Calculated properties

compound & system & method & remark & result \\
\hline
tetragonal (P42/nmc) Hf0.25Zr0.75O2 doped with 3.12 at.% Si (cation basis) & stress-free, one quasi-random Zr24Hf7SiO64 cell & LDA & the same calculation in r2SCAN+rVV10 missed its lab check & energy relative to the polar Pca21 phase -17.9 meV per formula unit \\
reaction cyclo[CCHCHCHCH]* → cyclo[CCCHCHCH]* + H* on Al-terminated D023-ZrAl3(110) & - & harmonic transition-state theory on RPBE//rev-vdW-DF2 & - & log10 of the forward rate constant in s⁻¹ (200 °C) 0.8; log10 of the forward rate constant in s⁻¹ (300 °C) 2.8; log10 of the forward rate constant in s⁻¹ (400 °C) 4.3; log10 of the backward rate constant in s⁻¹ (300 °C, per site at unit coverages) 4.9 \\
a bilayer of GaSe-type Ga2SSe (S-Ga-Ga-Se from the bottom) on H-MoTe2 with its upper layer shifted 5/6 of the cell's long diagonal from AbA AccA stacking & sites lettered from the bottom, anions in capitals, strained to a common lattice, AbA BaaB is at 1/3 & r²SCAN+rVV10 & not checked against measurements & energy relative to AbA BaaB stacking 47.87 meV per unit cell; interlayer spacing between the facing atomic planes 3.773 Å; electrostatic potential step (vacuum above minus below) 247.0 mV \\
a single Ge adatom on Ru(10-10) & - & transition-state theory on RPBE with PBEsol's prefactor & the same calculation in r2SCAN+rVV10 missed its lab check on barriers; the program warned about an electronic state; the slab's magnetism may be an artefact & rate per path of hopping in the second easiest direction (25 °C) 6e-05 s⁻¹; rate per path of hopping in the second easiest direction (100 °C) 0.13 s⁻¹; rate per path of hopping in the second easiest direction (250 °C) 870 s⁻¹; rate per path of hopping in the second easiest direction (400 °C) 110000 s⁻¹ \\
Ga vacancy near the pseudomorphic Al0.25Ga0.75N/GaN(0001) interface & 1.0 Å into the GaN from interface 1, the Ga face, (0001), of GaN against Al0.25Ga0.75N, at a site bonded to 4 N & HSE & one site in one model & net spin moment (charge state -2) 1 μB; shortest distance across the vacancy, N-N (charge state -2) 3.46 Å; largest Hirshfeld spin of one atom, on N (charge state -2) 0.74 μB \\
rs-AlN with 25 cation% Dy & stress-free, one quasi-random Al36Dy12N48 cell & LDA & not checked against measurements & lattice constant a 4.300 Å \\
gas-phase protolysis MoH2(EtCp)2 + HI → MoH(EtCp)2I + H2 & - & transition-state theory with Eckart tunneling on ωB97M-V//ωB97X-D3(BJ) & this method missed its lab check on rates & log10 of the rate constant in cm³ molecule⁻¹ s⁻¹ (100 °C, high-pressure limit) -23.8; log10 of the rate constant in cm³ molecule⁻¹ s⁻¹ (200 °C, high-pressure limit) -21.6; log10 of the rate constant in cm³ molecule⁻¹ s⁻¹ (300 °C, high-pressure limit) -20.2; log10 of the rate constant in cm³ molecule⁻¹ s⁻¹ (400 °C, high-pressure limit) -19.1 \\
gaseous SiH3(iBu) & name: isobutylsilane & G0W0@ωB97X-D3(BJ)//ωB97X-D3(BJ) & - & binding energy of occupied level 7 (counted from the highest, with levels of like energy grouped) 14.6 eV; binding energy of occupied level 8 (counted from the highest, with levels of like energy grouped) 15.2 eV; binding energy of occupied level 9 (counted from the highest, with levels of like energy grouped) 15.9 eV; binding energy of occupied level 10 (counted from the highest, with levels of like energy grouped) 17.6 eV; binding energy of occupied level 11 (counted from the highest, with levels of like energy grouped) 19.0 eV \\
InAs (F-43m) with B on 1.56% of the In sites (2.8×10²⁰ cm⁻³) & periodic array of neutral dopants, at the undoped r2SCAN+rVV10 lattice, no spin-orbit coupling & r²SCAN & the same calculation in HSE06 missed its lab check & computed change in the band gap on doping (between the host-like band edges) -0.062 eV \\
amorphous Al2O3/amorphous InGaZnO4 heterostructure & O atom (bonded to 1 Al at 1.76 Å and 2 In at 2.05 to 2.16 Å; 4.2 Å from the defect's centre; 2.0 Å into the amorphous InGaZnO4 from the interface) at an O vacancy with added 2 Cl (charge 0; 0.9 Å into the amorphous InGaZnO4 from the interface) in a stack & PBEsol ΔSCF on HSE06 geometries & atoms' shifts narrowly missed their lab check; one small model of the interface; includes a wider rearrangement of the stack & core-level O 1s binding-energy shift (relative to the same atom without the defect) 0.44 eV; initial-state part of the O 1s shift (relative to the same atom without the defect) 0.45 eV; final-state (screening) part of the O 1s shift (relative to the same atom without the defect) -0.01 eV \\
V_O–S complex near the a-ZrO2/a-Al2O3 interface & 0.1 Å into the amorphous Al2O3 from interface 1 & HSE & one site in one model; the passivant doesn't stay bonded at the defect; includes a wider rearrangement of the stack; an unsure charge correction; this method missed its lab check & transition level above valence band of amorphous ZrO2 (+6/+2) 2.07 eV \\
reaction Al(N(CH3)2)3* → Al(N(CH3)2)2* + N(CH3)2* on Al/Ni-terminated NiAl(110) precovered with 8.5 CO per nm² & 1.64 nm² cell & harmonic transition-state theory on optB88-vdW//rev-vdW-DF2 & the same calculation in rev-vdW-DF2 missed its lab check on clean surfaces' barriers; the surface itself rearranges; any barrier to entering the layer is left out; may be too fast, as any rise to the separated fragments isn't counted & log10 of the reaction probability per collision from the gas (300 °C, if the layer doesn't block it) -5.9 \\
Cl interstitial defect in a low-density amorphous InGaZnO4 network (5.53 g cm⁻³) & mean over sites & HSE06 + transition-state theory with r²SCAN prefactors & a learned potential made the glass; not checked against measurements; a lower hop is often missed; one hop doesn't show how mobile it is & log10 of the lowest-barrier hop's rate per second (charge -1, Cl moves to another place, at 100 °C) -0.2; log10 of the lowest-barrier hop's rate per second (charge -1, Cl moves to another place, at 250 °C) 3.7; log10 of the lowest-barrier hop's rate per second (charge -1, Cl moves to another place, at 400 °C) 5.8 \\
amorphous Ga-Zn oxide (Ga:Zn = 1:1) & 36 Ga atoms, defect-free, quenched sample 5 & r²SCAN & such values missed their lab check; a learned potential made the glass & mean size of the quadrupole coupling C_Q of ⁷¹Ga (over all) 16.0 MHz; mean size of the quadrupole coupling C_Q of ⁷¹Ga (over the 32 bonded to 4 O) 16.0 MHz; mean size of the quadrupole coupling C_Q of ⁷¹Ga (over the 4 bonded to 5 O) 15.4 MHz \\
sapphire (Al2O3) & In_Al center, in its lowest form at each charge & HSE & not checked against measurements & lowest principal value of the elastic dipole (positive if it expands the crystal) (charge 0) 13.8 eV; middle principal value of the elastic dipole (positive if it expands the crystal) (charge 0) 17.7 eV; highest principal value of the elastic dipole (positive if it expands the crystal) (charge 0) 17.7 eV \\
bare Si(100), with buckled dimers (p(2×2)) & band of the rock of CH3 bonded to Si (mixed with the antisymmetric Si-C stretch of CH3 bonded to Si; the 3rd highest in wavenumber of 3 such; 2 modes per cell) at the reacting site after the step SiMe3Cl → SiMe3* + Cl*, 1.2 nm² cell & GGA-PBEsol & not checked against measurements; the product may have lower forms; rough, from few k-points & infrared intensity (per cell, summed over both in-plane directions) 22 km/mol \\